{"compound": "monoclinic HfO2", "space_group": "P21/c", "system": "S on O's site next to a vacancy of O, charge -1, spin 1/2, on the O site with 3 Hf at a mean 2.08 Å and the O site with 3 Hf at a mean 2.08 Å, about C1 symmetry", "method": "PBEsol on HSE06 geometries", "remark": "this charge is never the stable one", "total net spin on hafnium atoms [electrons]": 0.66, "total net spin on oxygen atoms [electrons]": 0.30, "total net spin on sulfur atoms [electrons]": 0.04}